{"formula": "rock-salt zirconium(III) nitride", "sg": "Fm-3m", "case": "uniaxial strain ε = +2.4% along [001]", "xc": "revTPSS", "density of states within about 0.2 eV of the Fermi energy [states/eV per atom]": 0.338, "average vF [10⁵ m/s]": 9.934, "strain energy [meV atom⁻¹]": 10.32, "uniaxial normal stress (compression negative) [GPa]": 11.16}
{"formula": "In2TeSe", "sg": "Cm", "case": "uniaxial strain ε = +1% along [010]", "xc": "rVV10", "remark": "doubtful: it relaxed to a cell whose proportions differ from the given one's by over 8%", "calculated minimum direct energy gap [eV]": 0.500}
{"formula": "ZrRh3", "sg": "Pm-3m", "case": "on the lattice of TiRh3", "xc": "AM05", "calculated band gap [eV]": 0.00}
{"formula": "V2CuGa", "sg": "P4/mmm", "xc": "revTPSS", "density of states within about 0.2 eV of the Fermi energy [states/eV per atom]": 0.867, "average vF [10⁵ m/s]": 3.190}
{"formula": "NaLiBeS2", "sg": "Ima2", "xc": "DFT-r2SCAN", "electron effective mass [m0]": 0.79}
{"formula": "ScNi4Cu", "sg": "F-43m", "case": "at 4 GPa", "xc": "mBEEF", "density of states within about 0.2 eV of the Fermi energy [states/eV per atom]": 0.918}
{"formula": "Y3Ga", "sg": "Pm-3m", "xc": "DFT-PBEsol", "e-ph coupling constant": 0.862, "electronic mean free path at T = 300 K [nm]": 1.919}
{"formula": "MgHg3SeTe3", "sg": "R3m", "xc": "PBE0", "calculated minimum direct energy gap [eV]": 0.732}